Ge-alloyed BaZrO3 perovskite with 1 Ge on the Zr sublattice per 8 formula units, SG C2/m, relaxed to stress = 0, a_pc ≤ b_pc ≤ c_pc, 1 domain, 0 K, const. strain; DFT (LDA) (remark: not checked against measurements; its symmetry isn't settled); secant permittivity along c between ±1 MV/cm: 45.3; field-induced polarization at 1 MV/cm along the c axis: 3.92 μC/cm²; energy storage density at 1 MV/cm along c: 1.97 J/cm³
perovskite compound NaTaO3, (110) film at +2% biaxial strain, space group Pna21, pseudocubic axes a ≤ b, single domain at 0 K and fixed strain; r²SCAN+rVV10 with PBEsol's Born charges and ε∞ (remark: this method missed its lab check; functionals disagree on how polar it is; the cell is polar, so this may be a frozen ferroelectric's response; the soft mode is very sensitive to the pseudopotentials); secant permittivity along the film normal between ±1 MV/cm: 89.1; through-thickness polarization induced by a 1 MV/cm field: 7.80 μC/cm²; dielectric energy storage density under a field of 1 MV/cm perpendicular to the film: 3.79 J/cm³
RP-phase Ba4Ti3O10, (001) film at -2% biaxial strain, space group Fmm2, the ideal Ruddlesden-Popper cell's axes a ≤ b, single domain at 0 K and fixed strain; r²SCAN+rVV10 with PBEsol's Born charges and ε∞ (remark: this method missed its lab check; functionals disagree on whether it's polar; the soft mode is very sensitive to the pseudopotentials; the cell is polar, so this may be a frozen ferroelectric's response); secant permittivity along the film normal between ±1 MV/cm: 59.2; through-thickness polarization induced by a 1 MV/cm field: 5.15 μC/cm²; dielectric energy storage density under a field of 1 MV/cm perpendicular to the film: 2.54 J/cm³
Zr-alloyed PbTiO3 perovskite with 1 Zr on the Ti sublattice per 8 formula units, SG P4mm, relaxed to stress = 0, a_pc ≤ b_pc ≤ c_pc, 1 domain, 0 K, const. strain; DFT (LDA) (remark: the same calculation in r2SCAN+rVV10 missed its lab check; functionals give different forms of the perovskite cell; the cell is polar, so this may be a frozen ferroelectric's response); large-signal permittivity along b over ±1 MV/cm: 183; b-axis polarisation at 1 MV/cm relative to zero field: 16.13 μC/cm²; energy stored per unit volume in a 1 MV/cm field parallel to b: 7.78 J/cm³
(Na, Ta) co-substituted perovskite CaTiO3 (2 Na on Ca sites and 2 Ta on Ti sites per 8 formula units), single quasirandom supercell, lattice fixed at its zero-stress parameters, P1 symmetry, a ≤ b ≤ c in pseudocubic notation, single-domain state at 0 K; r²SCAN+rVV10 with PBEsol's Born charges and ε∞ (remark: this method missed its lab check; the perovskite cell's tilts and polarity may come from its cation order; the cell is polar, so this may be a frozen ferroelectric's response; r2SCAN+rVV10 overestimates undoped CaTiO3's permittivity); differential permittivity along a averaged over fields from −1 to +1 MV/cm: 119; induced dipole moment per unit volume along a at 1 MV/cm (stiffer bias polarity): 8.98 μC/cm²; energy stored per unit volume at 1 MV/cm along a, in the less easily polarised sense: 3.97 J/cm³
perovskite SrZrO3 with 1 In for Zr and 1 Ta for Zr in 8 formula units, lowest arrangement found, stress-free, space group P-1, pseudocubic axes a ≤ b ≤ c, single domain at 0 K and fixed strain; DFT-PBEsol (remark: not checked against measurements); differential permittivity along a averaged over fields from −1 to +1 MV/cm: 41.1; P_a(1 MV/cm) − P_a(0): 3.55 μC/cm²; ESD at 1 MV/cm along a: 1.79 J/cm³
rock-salt MgO with 2 Li for Mg and 2 F for O in 16 formula units, lowest arrangement found, stress-free, space group Fmmm, pseudocubic axes a ≤ b ≤ c, single domain at 0 K and fixed strain; DFT (LDA) (remark: not checked against measurements; r2SCAN+rVV10 misses the rise in permittivity seen in real (Be,Mg)O films); differential permittivity along a averaged over fields from −1 to +1 MV/cm: 9.55; P_a(1 MV/cm) − P_a(0): 0.76 μC/cm²; ESD at 1 MV/cm along a: 0.38 J/cm³
perovskite SrZrO3 supercell of 8 formula units with 1 Zr replaced by Ga and 1 H added interstitially, minimum-energy configuration among those sampled, fully optimized, P1 symmetry, a ≤ b ≤ c in pseudocubic notation, monodomain, clamped-cell response at 0 K; r²SCAN+rVV10 with PBEsol's Born charges and ε∞ (remark: not checked against measurements; the cell is polar, so this may be a frozen ferroelectric's response); secant permittivity along c between ±1 MV/cm: 35.7; field-induced polarization at 1 MV/cm along the c axis: 3.07 μC/cm²; energy storage density at 1 MV/cm along c: 1.53 J/cm³